Simulation summary

When a surface Hf atom (bonded to 5 O and F, and to Cl of the adsorbate; 3.3 Å below the adsorbate-free surface's top heavy atom) beside intact adsorbed AlMe2Cl on amorphous HfO2 with 6.7 F per nm² (coverage 0.84 per nm²) is calculated with HSE06 ΔSCF on r2SCAN+rVV10 geometries (remark: its lab check passed, but had no case like this; one small patch, and a learned potential made the glass; the surface is metastable, as it has a lower form; less sure for a transition metal in a compound), the Hf 4f7/2 chemical shift referenced to the substrate's own Hf 4f7/2 line is 0.86 eV.